Computed values

BN (F-43m), interstitial P, charge +1, no free-carrier scattering, 1e20 defects/cm³ / r2SCAN + T-matrix and Boltzmann transport (remark: this method missed its lab check on dopants that give free carriers; the defect's scattering is probably a little low) / mean phonon-defect scattering rate (3 THz): 4.8 ns⁻¹ / mean phonon-defect scattering rate (4 THz): 26 ns⁻¹ / mean phonon-defect scattering rate (6 THz): 390 ns⁻¹ / mean phonon-defect scattering rate (8 THz): 160 ns⁻¹ / mean phonon-defect scattering rate (12 THz): 220 ns⁻¹ / mean phonon-defect scattering rate (16 THz): 210 ns⁻¹
4H-SiC (P63mc), Cl on C's site, 4H polytype, hexagonal (h) C site, charge +3, no free-carrier scattering, 1e20 defects/cm³ / r2SCAN + T-matrix and Boltzmann transport (remark: this method missed its lab check on dopants that give free carriers; the defect's scattering is probably a little low) / mean phonon-defect scattering rate (2 THz): 0.19 ns⁻¹ / mean phonon-defect scattering rate (3 THz): 1.1 ns⁻¹ / mean phonon-defect scattering rate (4 THz): 4.3 ns⁻¹ / mean phonon-defect scattering rate (6 THz): 83 ns⁻¹ / mean phonon-defect scattering rate (8 THz): 160 ns⁻¹ / mean phonon-defect scattering rate (12 THz): 95 ns⁻¹
zinc-blende boron phosphide, substitutional Cl impurity at the P site (Cl_P), charge +2, no free-carrier scattering, 1e20 defects/cm³ / PBEsol (partly with r2SCAN force constants) + T-matrix and Boltzmann transport (remark: the same calculation in r2SCAN missed its lab check on dopants that give free carriers; from a small supercell, whose images affect the defect strongly) / mean phonon-defect scattering rate (1.5 THz): 0.29 ns⁻¹ / mean phonon-defect scattering rate (2 THz): 1.0 ns⁻¹ / mean phonon-defect scattering rate (3 THz): 8.5 ns⁻¹ / mean phonon-defect scattering rate (4 THz): 160 ns⁻¹ / mean phonon-defect scattering rate (6 THz): 71 ns⁻¹ / mean phonon-defect scattering rate (8 THz): 86 ns⁻¹
β-gallium oxide, Fe in an interstitial position (Fe_i), charge +1, 3 unpaired electrons, no free-carrier scattering, 1e20 defects/cm³ / r2SCAN + T-matrix and Boltzmann transport (remark: this method missed its lab check on dopants that give free carriers; the defect's scattering is probably a little low; leaves out scattering by the defect's spin or reorientation; the longest shear waves are probably too slow; rough, as an atom is too loosely held to be harmonic) / mean phonon-defect scattering rate (1 THz): 2.8 ns⁻¹
aluminum nitride (AlN), substitutional Se impurity at the N site (Se_N), charge +1, no free-carrier scattering, 1e20 defects/cm³ / PBEsol (partly with r2SCAN force constants) + T-matrix and Boltzmann transport (remark: the same calculation in r2SCAN missed its lab check on dopants that give free carriers; the defect's scattering is probably a little low) / mean phonon-defect scattering rate (2 THz): 1.9 ns⁻¹ / mean phonon-defect scattering rate (3 THz): 42 ns⁻¹ / mean phonon-defect scattering rate (4 THz): 350 ns⁻¹ / mean phonon-defect scattering rate (6 THz): 85 ns⁻¹ / mean phonon-defect scattering rate (8 THz): 120 ns⁻¹ / mean phonon-defect scattering rate (12 THz): 140 ns⁻¹
germanium (Ge), substitutional Se atom (Se_Ge), neutral, 1e20 defects/cm³ / HSE06 (partly with r2SCAN force constants) + T-matrix and Boltzmann transport (remark: the same calculation in r2SCAN missed its lab check; rough, as its electronic state depends on the k-points; the force constants are rough) / mean phonon-defect scattering rate (0.5 THz): 0.11 ns⁻¹ / mean phonon-defect scattering rate (1 THz): 2.2 ns⁻¹ / mean phonon-defect scattering rate (1.5 THz): 19 ns⁻¹ / mean phonon-defect scattering rate (2 THz): 75 ns⁻¹ / mean phonon-defect scattering rate (3 THz): 37 ns⁻¹ / mean phonon-defect scattering rate (4 THz): 26 ns⁻¹
zinc-blende AlAs (F-43m), interstitial Fe, neutral, 2 unpaired electrons, 1e20 defects/cm³ / PBEsol (partly with r2SCAN force constants) + T-matrix and Boltzmann transport (remark: the same calculation in r2SCAN missed its lab check; leaves out scattering by the defect's spin or reorientation) / mean phonon-defect scattering rate (0.5 THz): 0.028 ns⁻¹ / mean phonon-defect scattering rate (1 THz): 0.55 ns⁻¹ / mean phonon-defect scattering rate (1.5 THz): 4.1 ns⁻¹ / mean phonon-defect scattering rate (2 THz): 23 ns⁻¹ / mean phonon-defect scattering rate (3 THz): 40 ns⁻¹ / mean phonon-defect scattering rate (4 THz): 60 ns⁻¹
carbon (C) (Fd-3m, no. 227), Si in an interstitial position (Si_i), neutral, 2 unpaired electrons, 1e20 defects/cm³ / PBEsol (partly with r2SCAN force constants) + T-matrix and Boltzmann transport (remark: the same calculation in r2SCAN missed its lab check; leaves out scattering by the defect's spin or reorientation; from a small supercell, whose images affect the defect strongly) / mean phonon-defect scattering rate (4 THz): 0.93 ns⁻¹ / mean phonon-defect scattering rate (6 THz): 6.7 ns⁻¹ / mean phonon-defect scattering rate (8 THz): 78 ns⁻¹ / mean phonon-defect scattering rate (12 THz): 320 ns⁻¹ / mean phonon-defect scattering rate (16 THz): 220 ns⁻¹ / mean phonon-defect scattering rate (24 THz): 130 ns⁻¹
ZnInGaO4 (R3m), vacancy on O's site, ordered model, (1 Zn + 3 In)-coordinated O site, neutral, 1e20 defects/cm³ / r2SCAN + T-matrix and Boltzmann transport (remark: this method missed its lab check; the real, disordered material conducts heat much less well; a lower structure may have been missed; this charge state may not be the stable one) / mean phonon-defect scattering rate (0.5 THz): 0.12 ns⁻¹ / mean phonon-defect scattering rate (1 THz): 3.0 ns⁻¹ / mean phonon-defect scattering rate (1.5 THz): 130 ns⁻¹ / mean phonon-defect scattering rate (2 THz): 71 ns⁻¹ / mean phonon-defect scattering rate (3 THz): 51 ns⁻¹ / mean phonon-defect scattering rate (4 THz): 62 ns⁻¹
zinc-blende aluminum phosphide, substitutional N impurity at the P site (N_P), neutral, 1e20 defects/cm³ / r2SCAN + T-matrix and Boltzmann transport (remark: this method missed its lab check) / mean phonon-defect scattering rate (1 THz): 0.029 ns⁻¹ / mean phonon-defect scattering rate (1.5 THz): 0.20 ns⁻¹ / mean phonon-defect scattering rate (2 THz): 0.88 ns⁻¹ / mean phonon-defect scattering rate (3 THz): 7.9 ns⁻¹ / mean phonon-defect scattering rate (4 THz): 37 ns⁻¹ / mean phonon-defect scattering rate (6 THz): 130 ns⁻¹
corundum (alumina), substitutional C impurity at the O site (C_O), charge -2, no free-carrier scattering, 1e20 defects/cm³ / PBEsol (partly with r2SCAN force constants) + T-matrix and Boltzmann transport (remark: the same calculation in r2SCAN missed its lab check on dopants that give free carriers; the defect's scattering is probably a little low; the change in the bonds probably reaches beyond the atoms calculated) / mean phonon-defect scattering rate (2 THz): 0.46 ns⁻¹ / mean phonon-defect scattering rate (3 THz): 2.4 ns⁻¹ / mean phonon-defect scattering rate (4 THz): 8.3 ns⁻¹ / mean phonon-defect scattering rate (6 THz): 120 ns⁻¹ / mean phonon-defect scattering rate (8 THz): 140 ns⁻¹ / mean phonon-defect scattering rate (12 THz): 170 ns⁻¹
monoclinic hafnium oxide (P2_1/c, no. 14), Li in an interstitial position (Li_i), charge +1, no free-carrier scattering, 1e20 defects/cm³ / r2SCAN + T-matrix and Boltzmann transport (remark: this method missed its lab check on dopants that give free carriers; the defect's scattering is probably a little low; the host's anharmonic force constants fit less well than usual) / mean phonon-defect scattering rate (1.5 THz): 0.86 ns⁻¹ / mean phonon-defect scattering rate (2 THz): 3.0 ns⁻¹ / mean phonon-defect scattering rate (3 THz): 34 ns⁻¹ / mean phonon-defect scattering rate (4 THz): 37 ns⁻¹ / mean phonon-defect scattering rate (6 THz): 67 ns⁻¹ / mean phonon-defect scattering rate (8 THz): 75 ns⁻¹